Simulation summary

Compound	Space group	System	Theory	V/N [Å³ per atom]
Sn4S5Se3	R3m	-2.25% uniaxial strain along [1-100]	PBEsol	24.1